First-principles data

crystal; space group; system; method; remark; result
amorphous-phase InGaZnO4; -; "O atom (bonded to 1 In and 2 Ga; to 2 In and 2 Ga without the defect; 3.06 Å from the defect) at interstitial H (charge -1; as H on metal; nearest metals Zn at 1.6 Å, Zn at 1.7 Å, In at 3.2 Å, In at 3.2 Å and Ga at 3.3 Å)"; r²SCAN; "not checked against measurements; a learned potential made the glass; usually not the lowest form at this charge; without the cell's charged background, about 0.2 eV higher per unit of positive charge; with the core hole its sign may differ"; "O 1s BE shift (initial state only) vs. mean O BE of the defect-free film -0.41 eV; initial-state chemical shift of the O 1s XPS binding energy from the same atom's defect-free value -0.31 eV"
germanium; -; substitutional As adjacent to substitutional B, defect charge 0, lattice constants taken from experiment; r²SCAN; -; "average Bader charge of 3 Ge atoms 2.7 Å from the defect center 0.12 e; average Bader charge of 3 Ge atoms 3.1 Å from the defect center 0.10 e; average Bader charge of 5 Ge atoms 4.1 Å from the defect center -0.01 e; average Bader charge of 3 Ge atoms 4.8 Å from the defect center -0.01 e; average Bader charge of 3 Ge atoms 5.1 Å from the defect center 0.00 e; average Bader charge of 2 Ge atoms 5.6 Å from the defect center -0.01 e"
Al5W; P6322; r²SCAN geometry; LAK + Boltzmann transport with a constant mean free path; not checked against measurements; "orbital magnetoresistance with the field perpendicular to the current (three-axis average, field × mean free path = 100 T nm) 0.64 %; orbital magnetoresistance with the field perpendicular to the current (three-axis average, field × mean free path = 1000 T nm) 22 %; orbital LMR at B × MFP = 100 T nm (mean of three axes) 0.16 %; orbital LMR at B × MFP = 1000 T nm (mean of three axes) 6.2 %"
amorphous In-Ga-Zn oxide (In:Ga:Zn = 4:2:3); -; Zn atom (bonded to 4 O at 1.90 to 2.09 Å), defect-free, quenched sample 3; r²SCAN with semicore states; "such values missed their lab check; a learned potential made the glass"; zinc-67 quadrupolar coupling C_Q 20.1 MHz
zinc-blende ZnS(110) with 1 ML of H2S (one per surface Zn), one-third dissociated into SH and H; -; "band of the rock of SH2 bonded to Zn (mixed with the bend of SH bonded to Zn; the lower in wavenumber of 2 such; 3 modes per cell), 1.2 nm² per periodic cell"; r²SCAN+rVV10; -; fraction of the band's vibrational character from the assigned motion 58 %
SiO2 (amorphous, dried, strained and exposed Si, free OH: 1.4/nm²); -; "surface O atom (bonded to 2 Si, and to Al of the adsorbate; 0.4 Å below the adsorbate-free surface's top heavy atom) beside intact adsorbed AlMe3, surface coverage 0.69 nm⁻²"; r²SCAN ΔSCF on r²SCAN+rVV10 geometries; "its lab check passed, but had no case like this; one small patch, and a learned potential made the glass; the surface is metastable, as it has a lower form; partly dissociated, with a bond stretched by over 18%; at best metastable, as a reacted form is lower"; "O 1s BE (vs. E_vac of the adsorbate-free surface, one-point calibration to experiment) 538.47 eV; O 1s core-level shift with respect to the substrate line 0.30 eV; initial-state contribution to the substrate-referenced oxygen 1s binding-energy shift 0.79 eV; core-hole screening contribution to the O 1s BE shift relative to the substrate signal -0.49 eV"
H-terminated Si(001)-(2×1) except at the reaction site; -; reaction SiH3Cl(g) → SiH2Cl* + H* (dissociative adsorption) at the two atoms of one dimer (bare Si and bare Si), in-plane supercell area 2.36 nm²; HSE06-D3(BJ)//r²SCAN+rVV10 with a ωB97M-V cluster correction; r2SCAN+rVV10 missed its lab check on barriers; "activation energy from the adsorbed state 0.13 eV; TS energy vs. separated reactants -0.33 eV; Ea,rev 2.16 eV"
(Ca, Si)-codoped w-Al0.67Sc0.33N with Ca on 8.33% and Si on 8.33% of cation sites; -; no applied stress, one SQS realization with cell contents Al24Sc16Si4Ca4N48, uniformly poled (one domain); r²SCAN; not checked against measurements; "stiffness tensor element c11 273 GPa; stiffness tensor element c12 139 GPa; stiffness tensor element c13 123 GPa; stiffness tensor element c33 198 GPa; stiffness tensor element c44 91 GPa"
H-terminated Ge(001)-(2×1) except at the reaction site; -; "reaction GeH4(g) → GeH3* + H* (dissociative adsorption; GeH3 goes to the Ge atom and H to the Sn atom) at the two atoms of one dimer (bare Ge and bare Sn), in-plane supercell area 2.56 nm²"; rev-vdW-DF2//r²SCAN+rVV10; r2SCAN+rVV10 missed its lab check on barriers; "activation energy from the adsorbed state 1.04 eV; TS energy vs. separated reactants 0.74 eV; overall barrier height, largest energy difference between any state and a later, higher one 1.04 eV"
a free-standing (001) film of 10 cation layers cut from rutile (P42/mnm) TiO2; -; 2×2 cell, with 2 × (O replaced by 2 F) on each face per 84 Å² cell; r²SCAN+rVV10; "not checked against measurements; the k-mesh can miss a band edge"; bulk-referenced electron affinity (average of the two surfaces) 5.38 eV
TiN (B1) Σ3(441)/(225)[1-10] ATGB; -; -; r²SCAN; not checked against measurements; "work of separation W_sep to relaxed, clean crystal surfaces 4.36 J m-2; Griffith work of fracture of the perfect crystal on the boundary planes 5.84 J m-2"
Ti/1T-HfS2 monolayer with one upper-face S monovacancy (one Ti atom, no substrate); -; -; RPBE on r²SCAN+rVV10 geometries; "the same calculation in r2SCAN+rVV10 missed its lab check; a site away from the opening is lower"; "binding energy at the most stable site, relative to the free atom (positive = bound) 4.33 eV; most favorable site energy, adatom on the perfect sheet as reference -0.26 eV"